Calculated properties

Q: What does rev-vdW-DF2 give for RuF5 on C2H5-covered, Al-terminated RuAl(100) (C2H5 coverage 4.7 nm⁻²) (1.07 nm² of surface per periodic cell) (remark: the layer rearranges into a higher form than its reference, and a lower one may exist; it may split as it lands)?
A: The nearest surface Al distance from adsorbate Ru is 2.72 Å, the nearest-neighbour distance from adsorbate Ru to surface Ru is 3.05 Å, the nearest surface Al distance from adsorbate F is 1.77 Å and the longest Ru-F bond length in the adsorbate is 2.09 Å.